Simulation summary

## bare α-quartz SiO2(0001), closed by siloxane bridges, etch step (*O)4Si + HF(g) + HF(g) → (*O)3SiF + *OH + HF(g) (HF breaking the Si-O back bond, with a second HF as the proton's relay), 1.44 nm² cell
RPBE//r2SCAN+rVV10 results
remark: not checked against measurements; includes a rearrangement after desorption
desorption energy of the gas-phase product: -1.04 eV

## Si(111) surface with each topmost Si atom bonded to one H atom, etch step (*Si)3SiH + I(g) → (*Si)3Si• + HI(g) (I• taking H), cell area 1.15 nm²
RPBE//r2SCAN+rVV10 results
remark: not checked against measurements; the product is barely a minimum
desorption energy of the gas-phase product: -0.07 eV

## β-Si3N4(0001) with 6.0 F and 6.0 NH per nm², etch step (*N)SiF3 + CHF3(g) → *N(CHF2) + SiF4(g) (CHF3 breaking the last Si-N back bond; once the site has reacted with 2 HF), 1.50 nm² cell
r2SCAN+rVV10 results
remark: not checked against measurements; a better way to the gas may need less
E<sub>des</sub> of the gaseous product: 0.36 eV

## Cl-covered Si(001)-2×1, with one Ge atom just under the site, reaction SiH4(g) + Cl* → H* + SiH3Cl(g) (exchange with a surface group; the two bonds swap partners) at a surface Si atom, 2.36 nm² cell
ωB97M-V//r2SCAN+rVV10 with a CCSD(T) cluster correction results
remark: not checked against measurements; includes a rearrangement after desorption
product desorption energy: 0.05 eV

## W(110) with 0.9 Cl per nm² on its terrace, etch step *WCl3 + *Cl → WCl4(g) (the W is an adatom, and takes Cl from the terrace), 1.13 nm² cell
rev-vdW-DF2//r2SCAN+rVV10 results
remark: not checked against measurements; a structure isn't fully relaxed; the open-shell product is less sure
desorption energy of the gaseous product relative to its most stable adsorbed state found: 5.40 eV

## Mo(110) with 0.9 F/nm² on the terrace, etch step *MoF2 + *F → MoF3(g) (the Mo is an adatom, and takes F from the terrace), 1.12 nm² supercell
rev-vdW-DF2//r2SCAN+rVV10 results
remark: not checked against measurements; a structure isn't fully relaxed; its electronic state is in doubt; the open-shell product is less sure
E<sub>des</sub> of the gaseous product: 3.95 eV

## a-HfO<sub>2</sub> surface, F surface density 6.7 nm⁻², etch step *HfF5 + *O + HF(g) + H2O(g) → *HfF5-F + *O-H + H2O(g) (HF splitting its H-F bond over HfF5 and O, with H2O as the proton's relay), at a site where one Hf atom starts bonded to F at 1.89, F at 2.06, F at 2.09, F at 2.15, F at 2.16, O at 1.96 Å, 1.19 nm² cell
rev-vdW-DF2//r2SCAN+rVV10 results
remark: not checked against measurements; a better way to the gas may need less; one patch of a glass that a learned potential made; one site of one small amorphous model; the surface is metastable, as it has a lower form
E<sub>des</sub> of the gaseous product: 0.95 eV